Task: estimate the a mean-field microkinetic model on RPBE//rev-vdW-DF2 (worse than guessing on published processes) result for Mo deposition on an Mo(110) substrate by thermal ALD with sequential exposures to MoOCl3 and then CO (doses: 10 Pa for 2 s then 100 Pa for 10 s, with 5 s purges) (remark: this model missed its lab check; saturation is unsure, as dense layers rebuild the surface; no growth of Mo; that may be false, as this functional puts deposition too far uphill; not yet steady).
Answer: net growth per cycle (GPC) of Mo at 200 °C 0.00 atoms/nm²